Simulation summary

- amorphous SiO2 with 4.1 OH per nm², band of the Si-O stretch of OH bonded to Si (mixed with the antisymmetric Si-O stretch of O bonded to two Si; the lower in wavenumber of 2 such; one mode per cell) at the reacting site after the step O-H* + O-Si(nPr)Cl2* → (O)2Si(nPr)Cl* + HCl (earlier: Si(nPr)Cl3 binds at O-H and loses Cl as HCl), 1.5 nm² cell: PBEsol (remark: one small patch, and a learned potential made the glass; the product may have lower forms) avg. bond length (stretching bonds) 1.620 Å
- amorphous InGaZnO4 with 6.9 OH/nm², band of the symmetric Si-Cl stretch of Cl bonded to Si (the 2nd highest in wavenumber of 3 such; one mode per cell) at the reacting site before the step O-Si(SiCl3)Cl2* + H2O → O-Si(SiCl3)Cl(OH)* + HCl (earlier: Si2Cl6 binds at O-H and loses Cl as HCl; SiCl3 = trichlorosilyl), cell area 1.2 nm²: rev-vdW-DF2 (remark: one small patch, and a learned potential made the glass) avg. bond length (stretching bonds) 2.069 Å